DFT results

the hexagonal NiAs(10-10)/rhombohedral Ga2O3(01-12) interface was studied in r²SCAN+rVV10 (remark: this method failed a lab check: work of separation), where its work of separation equals 0.703 J/m².
the cubic Pt(100)/cubic Ba2MgWO6(100) interface was studied in r²SCAN+rVV10 (remark: this method failed a lab check: work of separation), where its work of separation equals 1.86 J/m².